{"formula": "bixbyite Y2O3", "case": "F_O defect, q = 0, S = 1/2, approximately C1 symmetry", "xc": "r2SCAN on HSE06 geometries", "remark": "this charge is never the stable one", "net spin on all the F atoms [electrons]": 0.01, "net spin on all the O atoms [electrons]": 0.37, "net spin on all the Y atoms [electrons]": 0.62}
{"formula": "bixbyite In2O3", "sg": "Ia-3", "case": "(F_i + H_i) complex, q = +1, S = 1/2, approximately C1 symmetry", "xc": "DD-PBE0 on HSE06 geometries", "remark": "the defect's images may have set the spin's place", "net spin on all the F atoms [electrons]": 0.02, "net spin on all the H atoms [electrons]": 0.00, "net spin on all the In atoms [electrons]": -0.03, "net spin on all the O atoms [electrons]": 1.01}
{"formula": "m-HfO2", "case": "(F_O + N_O) complex, charge state -1, total spin 1/2, O sites with CN = 4 (avg. O–Hf 2.20 Å) and CN = 3 (avg. 2.08 Å), point group ≈ C1", "xc": "r2SCAN on HSE06 geometries", "net spin on all the F atoms [electrons]": 0.01, "net spin on all the Hf atoms [electrons]": 0.64, "net spin on all the N atoms [electrons]": 0.00, "net spin on all the O atoms [electrons]": 0.35}
{"formula": "wurtzite ZnO", "sg": "P63mc", "case": "(F_O + N_O) complex, q = +1, S = 1/2, approximate Cs symmetry", "xc": "r2SCAN on HSE06 geometries", "net spin on all the F atoms [electrons]": 0.00, "net spin on all the N atoms [electrons]": 0.58, "net spin on all the O atoms [electrons]": 0.25, "net spin on all the Zn atoms [electrons]": 0.17}
{"formula": "quartz (SiO2)", "sg": "P3221", "case": "(Ge_Si + F_i) complex, q = 0, S = 1/2, approximately C1 symmetry", "xc": "hybrid DFT (HSE06)", "remark": "HSE06, which gave the structure, may spread the hole too far", "net spin on all the F atoms [electrons]": 0.23, "net spin on all the Ge atoms [electrons]": -0.01, "net spin on all the O atoms [electrons]": 0.79, "net spin on all the Si atoms [electrons]": -0.01}
{"formula": "HfZrO4", "sg": "Pc", "case": "F on O's site next to interstitial H, polar orthorhombic phase, Hf and Zr in alternate (001) planes, charge +1, spin 1/2, on the O site with 1 Hf and 2 Zr at a mean 2.11 Å, about C1 symmetry", "xc": "PBEsol on HSE06 geometries", "remark": "this charge is never the stable one", "net spin on all the F atoms [electrons]": 0.01, "net spin on all the H atoms [electrons]": 0.00, "net spin on all the Hf atoms [electrons]": 0.17, "net spin on all the O atoms [electrons]": 0.30, "net spin on all the Zr atoms [electrons]": 0.52}
{"formula": "monoclinic ZrO2", "sg": "P21/c", "case": "(F_i + H_i) complex, q = +1, S = 1/2, approximately C1 symmetry", "xc": "PBEsol on HSE06 geometries", "net spin on all the F atoms [electrons]": 0.09, "net spin on all the H atoms [electrons]": 0.00, "net spin on all the O atoms [electrons]": 0.92, "net spin on all the Zr atoms [electrons]": -0.01}
{"formula": "α-quartz GeO2", "sg": "P3121", "case": "F_O defect, q = 0, S = 1/2, approximately C1 symmetry", "xc": "DD-PBE0 on HSE06 geometries", "remark": "this charge is never the stable one", "net spin on all the F atoms [electrons]": 0.10, "net spin on all the Ge atoms [electrons]": 0.52, "net spin on all the O atoms [electrons]": 0.38}